Simulation summary

| formula | space group | system | functional | result |
|---|---|---|---|---|
| MgHg2Te3 | Imm2 | (010) surface, 13.8 Å film | r2SCAN | γ$_{surf}$ 0.15 J m-2 |
| CdK$_2$GeSe$_4$ | - | (100)-oriented film, ~8 Å thick, indexed on the ordered crystal's axes, outermost Se replaced by S | LDA | electron affinity (EA) 4.17 eV |